Calculations on AsNbO4 (P-1, No. 2) with r2SCAN meta-GGA yield a lowest optical phonon at the zone centre (negative if imaginary) of 68.58 cm⁻¹, a mean electronic relative permittivity of 4.839 and a long-wavelength refractive index (mean over directions) of 2.200.
With GGA-PBEsol, we obtain for HoPtSb (F-43m) a lowest optical phonon at the zone centre (negative if imaginary) of 122.1 cm⁻¹.
With PET-OMAD-S (machine-learned potential), we obtain for Sc3TiN4 (Pm-3m, No. 221) a lowest optical phonon at the zone centre (negative if imaginary) of 244.5 cm⁻¹.
With PET-OMAD-S (machine-learned potential), we obtain for GeSi3 (R3m) (at 1.5 GPa) a lowest optical phonon at the zone centre (negative if imaginary) of 81.17 cm⁻¹.
With DFT-LDA, we obtain for cubic rubidium germanium bromide a lowest optical phonon at the zone centre (negative if imaginary) of 16.86 cm⁻¹.
With PET-OMat-S (machine-learned potential), we obtain for WMoB (P3m1, No. 156) a lowest optical phonon at the zone centre (negative if imaginary) of 156.9 cm⁻¹.
With MACE-MPA-0 (machine-learned potential), we obtain for Y4Bi3Sb (Pm-3m) (+3% shear strain between [110] and [001]) a lowest optical phonon at the zone centre (negative if imaginary) of 44.66 cm⁻¹.
With PET-OMat-S (machine-learned potential), we obtain for Hf2SnGeO8 (P2) a lowest optical phonon at the zone centre (negative if imaginary) of 99.73 cm⁻¹.
Calculations on tetragonal tin monoxide (-1.5% biaxial strain in the (001) plane) with DFT-LDA yield a lowest optical phonon at the zone centre (negative if imaginary) of 122.0 cm⁻¹.
With r2SCAN meta-GGA, we obtain for YNi2P2 (I4/mmm) a lowest optical phonon at the zone centre (negative if imaginary) of 135.5 cm⁻¹.
With GGA-PBEsol, we obtain for NaGa4 (I4/mmm) (+1% uniaxial strain along [001], other dimensions held) a lowest optical phonon at the zone centre (negative if imaginary) of 58.27 cm⁻¹.
With SevenNet-l3i5 (machine-learned potential), we obtain for NiAg (R-3m, No. 166) (+1% uniaxial strain along [0001]) a lowest optical phonon at the zone centre (negative if imaginary) of 97.15 cm⁻¹.
With PET-OMAD-S (machine-learned potential), we obtain for Ni3Au2Cd3 (Pmmm, No. 47) (+1.6% biaxial strain in the (001) plane) a lowest optical phonon at the zone centre (negative if imaginary) of 62.06 cm⁻¹.
With GGA-PBE, we obtain for half-Heusler ScAuSn (+1.5% uniaxial strain along [001]) a lowest optical phonon at the zone centre (negative if imaginary) of 142.5 cm⁻¹.
Calculations on Fe3Ni4Hg (Pmmm, No. 47) with PET-OMat-S (machine-learned potential) yield a lowest optical phonon at the zone centre (negative if imaginary) of 90.98 cm⁻¹.
With SevenNet-0 (machine-learned potential), we obtain for Ge2ZrNbO6 (P4/mmm, No. 123) a lowest optical phonon at the zone centre (negative if imaginary) of -340.6 cm⁻¹.
With EAM (force field), we obtain for WAg3 (I4/mmm) (remark: doubtful: it relaxed to a cell whose proportions differ from the given one's by over 8%) a lowest optical phonon at the zone centre (negative if imaginary) of 111.3 cm⁻¹.
With PET-MAD-S 1.6+D3(BJ) (machine-learned potential), we obtain for WCrS2Se2 (P3m1) (-1% biaxial strain in the (0001) plane) a lowest optical phonon at the zone centre (negative if imaginary) of 22.15 cm⁻¹.
With SevenNet-l3i5 (machine-learned potential), we obtain for ordered ZnSe0.5Te0.5 (P3m1, No. 156) (+3% uniaxial strain along [0001]) a lowest optical phonon at the zone centre (negative if imaginary) of 49.15 cm⁻¹.
With GGA-PBEsol, we obtain for tetragonal LaOF (P4/nmm) a lowest optical phonon at the zone centre (negative if imaginary) of -47.44 cm⁻¹, a mean electronic relative permittivity of 3.733, a long-wavelength refractive index (mean over directions) of 1.932 and a birefringence (extraordinary less ordinary index) of -0.097.
With GFN1-xTB (tight binding), we obtain for In4SbP3 (P-43m) a lowest optical phonon at the zone centre (negative if imaginary) of 22.95 cm⁻¹.
Calculations on a sheet of In2SeS with DFT-LDA yield a lowest optical phonon at the zone centre (negative if imaginary) of 39.08 cm⁻¹.
Calculations on InAlO3 (R32, No. 155) with r2SCAN meta-GGA yield a lowest optical phonon at the zone centre (negative if imaginary) of 155.2 cm⁻¹.
Calculations on hexagonal zinc sulfide (started as wurtzite) with r2SCAN meta-GGA yield a lowest optical phonon at the zone centre (negative if imaginary) of 71.91 cm⁻¹, a mean electronic relative permittivity of 5.381, a long-wavelength refractive index (mean over directions) of 2.320 and a birefringence (extraordinary less ordinary index) of 0.024. As measured, ZnS (phase not stated) has an electronic permittivity of 5.2. As measured, ZnS (wurtzite, P63mc) has a size of the birefringence of 0.02. As measured, ZnS (zincblende, F-43m) has a refractive index of 2.25 (at 10600 nm).